According to optB88-vdW, tetragonal Sr2Ir4SnSb3 (P-4m2) has a density of states N(E) averaged over approximately E_F ± 0.4 eV of 0.557 states/eV per atom.

At the HSE06 level, trigonal TaMoS2Se2 (P3m1) shows a density of states N(E) averaged over approximately E_F ± 0.4 eV of 0.291 states/eV per atom.

According to rev-vdW-DF2, substitutional Ge on the Al site (Ge_Al) (site 2 of 5) in trigonal In3Al5N6P2 (P3m1) (site fraction 1/15) has a density of states N(E) averaged over approximately E_F ± 0.4 eV of 0.088 states/eV per atom.

At the HSEsol level, the neutral Ti vacancy (V_Ti) (site 4 of 4) in trigonal HfTi9Ge6 (P312) (32-atom simulation cell) shows a density of states N(E) averaged over approximately E_F ± 0.4 eV of 0.448 states/eV per atom.

At the HSE06 level, cubic VRu2Zn (Fm-3m) shows a density of states N(E) averaged over approximately E_F ± 0.4 eV of 0.641 states/eV per atom.

According to r2SCAN, the neutral Hf vacancy (V_Hf) (15-fold site) in tetragonal Hf5Pt3 (I4/mcm) (32-atom simulation cell) has a density of states N(E) averaged over approximately E_F ± 0.4 eV of 0.896 states/eV per atom.

At the optB88-vdW level, CaZn2GaAl (I-4m2) shows a density of states N(E) averaged over approximately E_F ± 0.4 eV of 0.345 states/eV per atom.

At the BEEF-vdW level, neutral antisite Sb on the Se sublattice (Sb_Se) in triclinic Sb6S2Se2Te5 (P-1) (30-atom simulation cell) shows a density of states N(E) averaged over approximately E_F ± 0.4 eV of 0.309 states/eV per atom.

At the LDA level, Y2Ni2AlGa3 (Cm) shows a density of states N(E) averaged over approximately E_F ± 0.4 eV of 0.446 states/eV per atom.

At the LDA level, substitutional Pb on the Al site (Pb_Al) (site 3 of 3) in tetragonal HfNi4Al3 (P4/mmm) (site fraction 1/12) shows a density of states N(E) averaged over approximately E_F ± 0.4 eV of 0.532 states/eV per atom.

At the LDA level, orthorhombic Sc5BiSe4 (Immm) shows a density of states N(E) averaged over approximately E_F ± 0.4 eV of 0.604 states/eV per atom.

At the PBEsol level, a neutral H interstitial (H_i) in hcp Mg (P63/mmc) (36-atom simulation cell) shows a density of states N(E) averaged over approximately E_F ± 0.4 eV of 0.385 states/eV per atom.

According to r2SCAN+D3(BJ)-ATM, substitutional S on the Br site (S_Br) in orthorhombic VBr2I (Cmcm) (site fraction 1/16) (remark: doubtful: the cells may differ in a second way, such as a distortion that only some of them made, so their differences needn't come from the stated change) has a density of states N(E) averaged over approximately E_F ± 0.4 eV of 0.333 states/eV per atom and a spin polarisation near the Fermi level of 98.56 %.

At the LDA level, tetragonal BaMg4Ge2Si (P4/mmm) shows a density of states N(E) averaged over approximately E_F ± 0.4 eV of 0.197 states/eV per atom.

According to HSE06, substitutional Sr on the La site (Sr_La) in orthorhombic La2IrIn8 (Cmmm) (site fraction 1/6) has a density of states N(E) averaged over approximately E_F ± 0.4 eV of 0.336 states/eV per atom.

According to MS-B86bl, the neutral O vacancy (V_O) in tetragonal SrAgO2 (P4/mmm) (32-atom simulation cell) has a density of states N(E) averaged over approximately E_F ± 0.4 eV of 0.148 states/eV per atom.

At the r2SCAN level, the neutral Mo vacancy (V_Mo) in hexagonal NbMoCo4 (P-6m2) (36-atom simulation cell) shows a density of states N(E) averaged over approximately E_F ± 0.4 eV of 1.038 states/eV per atom, a spin polarisation near the Fermi level of -30.15 %, a cell spin magnetic moment of 40.38 μB and a highest spin moment of any atom of 1.745 μB.

According to r2SCAN+SOC, the neutral Rh vacancy (V_Rh) (site 2 of 3) in tetragonal La2Rh4AuAs3 (P-4m2) (30-atom simulation cell) has a density of states N(E) averaged over approximately E_F ± 0.4 eV of 0.546 states/eV per atom.

According to r2SCAN+D3(BJ), a neutral H interstitial (H_i) in tetragonal VPd5Au2 (I4/mmm) (32-atom simulation cell) (remark: doubtful: the cells may be in different spin or electronic states, so their differences needn't come from the stated change) has a density of states N(E) averaged over approximately E_F ± 0.4 eV of 0.712 states/eV per atom.

At the r2SCAN level, a neutral Sc-on-Hf antisite (site 1 of 3) in ScHf5N6 (C2/m) (36-atom cell) shows a density of states N(E) averaged over approximately E_F ± 0.4 eV of 0.278 states/eV per atom.

According to r2SCAN, substitutional In on the Au site (In_Au) in tetragonal BaAuZn2Ge (I4mm) (site fraction 1/5) has a density of states N(E) averaged over approximately E_F ± 0.4 eV of 0.346 states/eV per atom.

At the HSE06 level, substitutional Re on the W site (Re_W) in hexagonal HfWRuC (P-6m2) (site fraction 1/8) shows a density of states N(E) averaged over approximately E_F ± 0.4 eV of 0.410 states/eV per atom.

At the PBEsol level, the neutral Al vacancy (V_Al) (next to 4 Al, 2 Ru and 8 Ti) in tetragonal Ti4TaRu3Al2 (P4mm) (40-atom simulation cell) shows a density of states N(E) averaged over approximately E_F ± 0.4 eV of 0.801 states/eV per atom.

At the r2SCAN+SOC level, tetragonal Hf2Ge (I4/mcm) shows a density of states N(E) averaged over approximately E_F ± 0.4 eV of 0.389 states/eV per atom.